Calculated properties

With DFT (PBEsol), we obtain for antifluorite K2Se [Fm-3m] (remark: doubtful) a hole mass (harmonic mean over directions) of 8.423 m_e.
With DFT (PBE), we obtain for Al2GaN3 [I4/mmm] (under biaxial strain of -2.25% in the (100) plane, other dimensions fixed) (remark: doubtful) a hole mass (harmonic mean over directions) of 0.576 m_e.
Calculations on MgPbSeTe [R3m] with DFT (LDA) (remark: doubtful: the gap is so narrow that the bands may be inverted) yield a hole mass (harmonic mean over directions) of 0.265 m_e.
In experiments on ZnS (zincblende, F-43m) at ambient pressure, the hole mass is 0.59 m_e (300 K). With PBEsol+D3, we obtain for sphalerite (zinc sulfide) (at 6 GPa) a hole mass (harmonic mean over directions) of 0.368 m_e.
Calculations on hexagonal lanthanum oxysulfide with DFT (PBEsol) yield a hole mass (harmonic mean over directions) of 1.545 m_e, a shear modulus (Hill average) of 53.43 GPa, a Young's modulus (Hill average) of 137.6 GPa, an elastic constant C11 of 174.8 GPa and an elastic constant C12 of 81.92 GPa.
With TASK, we obtain for NaMgAs [P4/nmm] (-1% biaxial strain in the (001) plane) a hole mass (harmonic mean over directions) of 0.506 m_e.
With MS2, we obtain for AlB2N3 [I-4m2] (+1.6% biaxial strain in the (001) plane) a hole mass (harmonic mean over directions) of 0.811 m_e, an energy relative to the unstrained cell of 6.591 meV/atom and a mean in-plane stress, positive in tension of 9.621 GPa.
With DFT (PBEsol), we obtain for B2NP [P3m1] ((0001)-plane biaxial strain: +0.75%) (remark: doubtful: the gap is so narrow that the bands may be inverted) a hole mass (harmonic mean over directions) of 0.320 m_e.
Calculations on ordered CaSe0.25S0.75 [Pm-3m] with DFT (PBE) yield a hole mass (harmonic mean over directions) of 0.466 m_e and an energy of mixing from CaS and CaSe in the Fm-3m structure of 12.93 meV/atom.
With DFT (LDA), we obtain for zinc-blende BeS [F-43m] (+0.8% uniaxial strain along [111]) a hole mass (harmonic mean over directions) of 0.457 m_e, an energy relative to the unstrained cell of 0.534 meV/atom and a uniaxial stress, positive in tension of 1.589 GPa.
When ZnO (P63mc) is measured, the hole mass is 0.59 m_e (wurtzite). Calculations on wurtzite zinc oxide [P6_3mc] with DFT (r2SCAN) yield a hole mass (harmonic mean over directions) of 0.562 m_e.
Calculations on In2Na2SeS3 [Cm] with DFT (LDA) yield a hole mass (harmonic mean over directions) of 0.734 m_e and an energy of mixing from NaInS2 and NaInSe2 in the R-3m structure of 6.276 meV/atom.